Calculated properties

1. B4 Rh1 Zr1 (Pbam, No. 55): DFT (r2SCAN) formation energy per atom -0.62 eV/atom
2. β-lead orthovanadate: DFT (r2SCAN) formation energy per atom -2.08 eV/atom [experiment: formation enthalpy -567.7 kcal/mol (powder, 298.15 K, from the elements, solution calorimetry)]
3. Cu5 Sn2 Ti1 (P4/mmm, No. 123): DFT (r2SCAN) formation energy per atom -0.02 eV/atom
4. CdPuF5 (C2/c): r²SCAN+U formation energy per atom -3.37 eV/atom
5. Au1 Bi3 Ni1 (P2_1/m, No. 11): r²SCAN+rVV10 formation energy per atom 0.01 eV/atom
6. Ca1 Cu9 Sn2 (P4/mbm, No. 127): DFT (r2SCAN) formation energy per atom -0.10 eV/atom
7. Al1 C1 Nb1 Ti1 (P6_3mc, No. 186): DFT (r2SCAN) formation energy per atom -0.72 eV/atom
8. Ag3 F6 Mg1 (P2_1/c, No. 14): DFT (r2SCAN) formation energy per atom -1.99 eV/atom
9. O4 Sb1 Ta1 (P-1, No. 2): DFT (r2SCAN) formation energy per atom -2.38 eV/atom
10. Mn1 Pd2 Rh5 (I4/mmm, No. 139): DFT (r2SCAN) formation energy per atom -0.07 eV/atom
11. Cu5 Ga3 (Cmmm, No. 65): DFT (r2SCAN) formation energy per atom -0.06 eV/atom
12. Au3 Ca6 Zn1 (P2_1/m, No. 11): DFT (r2SCAN) formation energy per atom -0.54 eV/atom